Simulation summary

When the reaction AsOF₂(g) + e⁻ → AsF₂⁺(g) + O⁻(g) + e⁻ is calculated with B2GP-PLYP-D3(BJ)//ωB97X-D3(BJ) (remark: not checked against measurements), the 0 K thermochemical threshold energy is 10.86 eV.
We ran CCSD(T)//ωB97X-D3(BJ) on the reaction GeF(OH)(g) + e⁻ → GeF(g) + OH⁺(g) + 2e⁻ (remark: not checked against measurements) and found that its 0 K thermochemical threshold energy is 17.58 eV.
When the gas-phase dissociative ionization e⁻ + SiH2Br2 → SiH2Br⁺ + Br + 2 e⁻ is calculated with PBE0-D3(BJ)//ωB97X-D3(BJ) (remark: not checked against measurements), the 0 K thermochemical threshold energy is 11.75 eV.
We ran ωB97M-V//ωB97X-D3(BJ) on the gas-phase dissociative electron attachment e⁻ + SiCl(NMe2) → SiCl + NMe2⁻ (remark: not checked against measurements) and found that its 0 K thermochemical threshold energy is 3.61 eV.
We ran B2GP-PLYP-D3(BJ)//ωB97X-D3(BJ) on the reaction BClBr(g) + e⁻ → BCl⁺(g) + Br⁻(g) + e⁻ (remark: not checked against measurements) and found that its 0 K thermochemical threshold energy is 9.26 eV.
We ran PBE0-D3(BJ)//ωB97X-D3(BJ) on Al(SiH₃)⁻ formation through loss of neutral SiH₃ in DEA to gaseous Al(SiH₃)₂ (remark: not checked against measurements) and found that its 0 K thermochemical threshold energy is 0.99 eV.
When the ionizing collision of an electron with a free RhBr₂ molecule producing RhBr + Br⁺ + 2e is calculated with r2SCAN-D4//ωB97X-D3(BJ) (remark: not checked against measurements), the 0 K thermochemical threshold energy is 14.76 eV.
We ran B2GP-PLYP-D3(BJ)//ωB97X-D3(BJ) on the gas-phase dissociative ionization e⁻ + Zr(NH2)2(NMe2) → Zr(NH2)(NMe2)⁺ + NH2 + 2 e⁻ (remark: not checked against measurements) and found that its 0 K thermochemical threshold energy is 10.12 eV.
When the gas-phase ion-pair formation e⁻ + GeEt2 → GeEt⁺ + C2H5⁻ + e⁻ is calculated with CCSD(T)//ωB97X-D3(BJ) (remark: not checked against measurements), the 0 K thermochemical threshold energy is 9.69 eV.
We ran r2SCAN-D4//ωB97X-D3(BJ) on the gas-phase dissociative ionization e⁻ + C2F5Br → CF2BrCF2⁺ + F + 2 e⁻ (parent molecule: bromopentafluoroethane) and found that its 0 K thermochemical threshold energy is 13.84 eV.
We ran B2GP-PLYP-D3(BJ)//ωB97X-D3(BJ) on the gas-phase dissociative electron attachment e⁻ + ZrPhCl3 → ZrPhCl2⁻ + Cl (remark: not checked against measurements; a ground state's spin is unsure) and found that its 0 K thermochemical threshold energy is 3.97 eV.
When the gas-phase dissociative electron attachment e⁻ + La(iPrCp)3 → La(iPrCp)2⁻ + iPrCp is calculated with r2SCAN-D4//ωB97X-D3(BJ) (remark: not checked against measurements; a ground state's spin is unsure), the 0 K thermochemical threshold energy is 3.49 eV.
We ran B2GP-PLYP-D3(BJ)//ωB97X-D3(BJ) on the ionizing collision of an electron with a free WF₃Cl molecule producing WF₂Cl + F⁺ + 2e (remark: not checked against measurements; a ground state's spin is unsure) and found that its 0 K thermochemical threshold energy is 22.55 eV.
We ran ωB97M-V//ωB97X-D3(BJ) on the gas-phase dissociative ionization e⁻ + AlMe2(OSiMe3) → AlMe(OSiMe3) + CH3⁺ + 2 e⁻ (remark: not checked against measurements) and found that its 0 K thermochemical threshold energy is 13.37 eV.
We ran PBE0-D3(BJ)//ωB97X-D3(BJ) on the gas-phase dissociative ionization e⁻ + RhCp(CO) → RhCp + CO⁺ + 2 e⁻ (remark: not checked against measurements; a ground state's spin is unsure) and found that its 0 K thermochemical threshold energy is 16.00 eV.
When ScCl₂⁻ formation through loss of neutral SiH₃ in DEA to gaseous Sc(SiH₃)Cl₂ is calculated with r2SCAN-D4//ωB97X-D3(BJ) (remark: not checked against measurements), the 0 K thermochemical threshold energy is 0.88 eV.